LAK on r2SCAN geometries run on amorphous InGaZnO4, O atom (bonded to 1 In, 1 Ga and 2 Zn; 3.01 Å from the defect) at an O vacancy holding one H (charge +1; as H on metal; the missing O was bonded to 1 In, 1 Ga and 1 Zn; nearest metals In at 1.9 Å, Ga at 2.3 Å, Zn at 2.4 Å, In at 2.8 Å and In at 3.4 Å) (remark: such values missed their lab check; a learned potential made the glass) finished: electric quadrupole coupling constant C_Q of the O-17 nucleus = -1.34 MHz
transition-state theory on optB88-vdW//r2SCAN+rVV10 run on Mo(110) + (2×1)-O(3-fold hollow) at θ = 1/2, tetrakis(dimethylamido)hafnium adsorbed, 1.12 nm² surface unit cell, gas-phase pressure of 10 Pa (remark: not checked against measurements; the adsorbed molecule has a nearly broken bond) finished: log10 of the fractional coverage of physisorbed or chemisorbed intact molecules in equilibrium with the gas at 250 °C, not counting reactions = 0.0
r2SCAN run on HfO2 (Pca21), Ta migration by the interstitial mechanism, path: the lowest for long-range travel along one line, charge +2 (remark: depends on the cell's size; a rival form or path lies close; the supercell may bias an open shell's anisotropy; not checked against measurements) finished: migration barrier at a hydrostatic volumetric strain of -1.5% = 2.447 eV, migration barrier at a hydrostatic volumetric strain of +1.5% = 2.263 eV, hopping barrier for (001) biaxial strain of -2% = 2.617 eV, migration energy at -1% strain under uniaxial stress along [100] = 2.458 eV, migration energy at +1% strain under uniaxial stress along [100] = 2.269 eV
r2SCAN with HSE06 band edges run on B-Ta2O5 (C2/c, #15), Be-on-Ta substitution (Be_{Ta}) (remark: a charge may not be stable) finished: E_ZPL (electron capture, initial charge +1) = 3.31 eV, Franck–Condon relaxation energy on electron trapping by the +1 charge state = 2.84 eV, mean energy of the phonons coupled to electron capture by a center of charge +1 = 46 meV, lower-bound Huang-Rhys factor for capture of an electron by the defect with charge +1 = 62.0, classical electron capture barrier ΔE_b (initial charge +1) = 0.02 eV
optB88-vdW run on SiBr4 adsorbed on the clean C54 TiSi2(001) surface, coverage 0.64 × 10¹⁴ cm⁻², molecular state (remark: partly dissociated, with a bond stretched by over 18%; the thin slab distorts; the surface is metastable, as it has a lower form; at best metastable, as a reacted form is lower in r2SCAN+rVV10) finished: length of the shortest adsorbate-to-surface Br-Ti bond = 2.56 Å
r2SCAN+rVV10//rev-vdW-DF2 run on reaction dmap* → CH3N(CH3)CH2C(CH3)O* + H* on Al-terminated θ-CuAl2(001), dmap: 1-dimethylamino-2-propoxide (remark: not checked against measurements) finished: ΔE_rxn (species adsorbed separately) = 0.48 eV
PBEsol run on Rh2Si (Pnma, #62), Cl-on-Si substitution (Cl_{Si}) (remark: not checked against measurements) finished: ΔE_f relative to the most stable Cl site (Rh-rich limit set by E_f = 0 for a native defect) = 0.00 eV, ΔE_f relative to the most stable Cl site (Si-rich limit set by E_f = 0 for a native defect) = 1.95 eV, ΔE_f relative to the most stable Cl site (midpoint chemical potentials) = 0.00 eV
PBEsol run on O diffusion along the coincidence interface of Cu(111) with Ta-terminated WC-type TaN(0001), matched at 4:3 surface cells, rotated by 30°, TaN strained by -0.6% and -0.6% (remark: the same calculation in r2SCAN missed its lab check; an idealized interface) finished: diffusion barrier of interstitial O along [-101] = 1.53 eV, diffusion barrier of interstitial O along [1-21] = 1.53 eV
rev-vdW-DF2 run on CH3NC(CH3)NC* → CH2NC(CH3)NC* + H* on Co/Si-terminated CoSi(100) finished: breaking C-H bond distance at the TS = 1.59 Å, transition-state imaginary-mode wavenumber with immobile slab atoms, sign dropped = 718 cm^-1, q_Bader(ads) at the TS = -0.80 e, change in forward activation energy on including zero-point energy = -0.12 eV
rev-vdW-DF2//r2SCAN+rVV10 run on clean Ru(0001) surface, tetrakis(dimethylamido)hafnium adsorbed on a full inhibitor layer of 1-hexyne (bound by BuCCH → C6H9* + ½ H2; 6.3 per nm²), 1.57 nm² periodic slab model (remark: not checked against measurements) finished: energy of molecular adsorption, with negative values meaning bound = -0.53 eV
PBEsol run on TiAl3 (I4/mmm, #139), V_AlV_Ti, D0_22 structure (remark: the same calculation in r2SCAN missed its lab check on diffusion in compounds) finished: effective E_f of the defect in stoichiometric material at 300 °C = 3.48 eV
HSE06 run on monoclinic (P21/c) HfO2 with Nb on 6.25% of the cation sites and N on 3.12% of the anion sites, stress-free, one quasi-random Hf30Nb2O62N2 cell finished: mean static relative permittivity at constant strain = 18.0, smallest principal component of the clamped static dielectric tensor = 14.6, second-largest principal static permittivity at constant strain = 19.1, largest principal low-frequency dielectric constant, clamped (fixed strain) = 20.3
ωB97M-V/SMD//B3LYP-D4 run on first transition state in the aqueous cleavage of the Si-Si bond of SiH(SiH3)2-SiH3 (a cluster model of silicon) by water, 3 further explicit waters, in pure water, direct path with no adduct; at this point: Si-O forms, Si-Si breaks and H transfer finished: Si-Si Wiberg bond order (bond to the leaving group) = 0.28, IAO atomic charge at the Si centre = 0.57 e, IAO atomic charge on the departing Si atom = -0.17 e, bond order (Wiberg) of the nascent Si–O bond = 0.65
rev-vdW-DF2 run on reaction SiCH3* + H* → CH4* + Si* on Si-terminated tetragonal MoSi2(112) precovered with 14.5 O per nm², periodic surface cell of 1.24 square nanometres (remark: the layer has a lower arrangement that the search missed; the surface itself rearranges; the layer rearranges into a higher form than its reference, and a lower one may exist; may include a further rebuilding of the surface) finished: breaking C-Si bond distance at the TS = 2.25 Å, d_TS(C-H), forming bond = 1.35 Å, transition-state imaginary-mode wavenumber with immobile slab atoms, sign dropped = 1177 cm^-1, q_Bader(ads) at the TS = 0.16 e, change in forward activation energy on including zero-point energy = -0.12 eV
LDA run on perovskite SrTiO3 with 1 Y for Ti and 1 Nb for Ti in 8 formula units, lowest arrangement found, stress-free, space group P1, pseudocubic axes a ≤ b ≤ c (remark: not checked against measurements; the cell is polar, so this may be a frozen ferroelectric's response; omits the quantum motion that keeps real SrTiO3 non-polar; includes local shifts around the defects) finished: formal-charge ionic polarization = 21.5 μC/cm²
r2SCAN with HSE06 band edges run on 4H-SiC (P63mc, #186), Pd-on-C substitution (Pd_{C}), site 2b, first coordination shell 4 × Si, average site–Si distance 1.88 Å (remark: less sure for a partly filled d or f shell; the host's gap may be too narrow) finished: E(+2/+1) - E_VBM = 1.75 eV, E_CBM - E(+2/+1) = 1.38 eV, E(+1/0) - E_VBM = 2.23 eV, donor ionization energy (+1/0) = 0.91 eV